Calculated properties

| Crystal | Space group | Method | Remark | Result | measured |
|---|---|---|---|---|---|
| Zn2NF | I-42d | r2SCAN+rVV10 | - | formation energy -1.00 eV/atom | - |
| MoO$_3$-II | - | vdW-DF-cx | - | net magnetic moment 0.00 μB/atom | - |
| MgPd$_6$BBi | P4$_2$/mmc, No. 131 | a learned potential, at 300 K with vibrations, on a structure that the potential relaxed and DFT didn't | - | volume at 300 K with vibrations by a learned potential 15.21 Å³ per atom | - |
| YMgTl2 | Fm-3m | isotropic Eliashberg theory in PBEsol | - | superconducting temperature by isotropic Eliashberg theory 2.7 K | - |
| Mg$_4$As$_2$Se | R-3m, No. 166 | r²SCAN | - | electronic permittivity 7.72 | - |
| KLaO$_2$ | R-3m, No. 166 | r²SCAN | - | rise of pressure for each kelvin at fixed volume and 300 K by r2SCAN 2.95 MPa/K; absolute value of the change of pressure for each kelvin at fixed volume and 300 K by r2SCAN 2.95 MPa/K | - |
| Li2Ga2TeSe3 | C2 | r2SCAN+rVV10 | - | density 4.39 g/cm³; energy above competing phases 8 meV/atom; cohesive energy 3.44 eV/atom | - |
| Hg(OH)F | Pmn2$_1$, No. 31 | optB86b-vdW | - | energy above competing phases 50 meV/atom | - |
| Pt$_5$SnP | P4/mmm, No. 123 | r²SCAN | - | formation energy -0.41 eV/atom | - |
| CaAl2Se4 | R-3m | HSE06+D3 | - | volume 24.6 Å³/atom | - |
| Li4MgSeS2 | I-4m2 | HSE | - | computed band gap 4.07 eV | - |
| MoTe$_2$ | R3m, No. 160 | HSE06+D3 | - | net magnetic moment 0.00 μB/atom | - |
| SrZnH$_4$ | I4$_1$/a, No. 88 | r²SCAN | - | formation energy -0.38 eV/atom | - |
| PdPt$_3$S$_4$ | P4$_2$/m, No. 84 | r²SCAN | - | net magnetic moment 0.00 μB/atom | - |
| LiAuIn$_4$ | I4/mcm, No. 140 | r²SCAN | - | net magnetic moment 0.00 μB/atom | - |
| RbPbCl$_3$ | Cmcm, No. 63 | r2SCAN+rVV10 | - | net magnetic moment 0.00 μB/atom | - |
| CuSiP$_2$ | I-42d, No. 122 | r²SCAN | - | density 3.60 g/cm³; energy above competing phases 68 meV/atom; cohesive energy 4.01 eV/atom; states at Fermi level 0.59 per eV per atom | - |
| perovskite LaWN$_3$ | - | r²SCAN | - | hole mass in the heaviest direction 1.44 mₑ; holes' distance to the next band at their edge 0.77 eV; electrons' least distance to the next band, among the states near their edge 0.00 eV; holes' least distance to the next band, among the states near their edge 0.63 eV | - |
| LiBeF$_3$ | R3c, No. 161 | r2SCAN+rVV10 | without LO-TO splitting | highest zone-center phonon frequency 956 cm-1 | - |
| ZrRu$_2$ | P6$_3$/mmc, No. 194 | DFT-LDA | - | depth of absorption at 30.4 nm by TDDFT 13.1 nm; depth of absorption at 58.4 nm by TDDFT 6.8 nm; reflectance at 30.4 nm by TDDFT 1.67 %; reflectance at 58.4 nm by TDDFT 20.6 % | - |
| norsethite BaMg(CO$_3$)$_2$ | R-3c, No. 167 | PBE0 | - | band gap by PBE0 7.04 eV | - |
| La$_2$ReO$_5$ | I4/m, No. 87 | r²SCAN | - | net magnetic moment 0.00 μB/atom | - |
| beta-BaZrF$_6$ | - | HSE | - | computed least direct gap 8.77 eV | - |
| chalcopyrite CuBSe$_2$ | I-42d, No. 122 | HSE | - | volume 17.0 Å³/atom | - |
| AlTeBr3Cl4 | P3 | r2SCAN+D4 | - | volume 34.0 Å³/atom | - |
| Ba$_8$Hf$_7$TiO$_{24}$ | Amm2, No. 38 | r²SCAN | - | electronic permittivity 4.41; lowest optical vibration at Γ 33 cm⁻¹; highest vibration at Γ, with the longitudinal shift 733 cm⁻¹; mean frequency of the polar vibrations 158 cm⁻¹ | - |
| NaTaSeF4 | Cc | r2SCAN+rVV10 | - | density 4.74 g/cm³; energy above competing phases 124 meV/atom; cohesive energy 5.04 eV/atom | - |
| Li$_3$AuH | Pm-3m, No. 221 | linear response in PBEsol | - | electron-phonon coupling λ 0.39 | - |
| 2H-WS2 | P63/mmc | optB86b-vdW | - | density 7.60 g/cm³; energy above competing phases -894 meV/atom | density 7.5 g/cm³ (hexagonal, 298 K) |
| HgIr$_2$S$_4$ | Fd-3m, No. 227 | r²SCAN | - | density 8.82 g/cm³; energy above competing phases -3 meV/atom; cohesive energy 4.26 eV/atom | - |
| BaGe$_2$S$_5$ | Fd-3m, No. 227 | HSE | - | computed least direct gap 3.36 eV | - |
| Ba$_2$HfSe$_2$S$_2$ | I4/mmm, No. 139 | r2SCAN+rVV10 | - | net magnetic moment 0.00 μB/atom | - |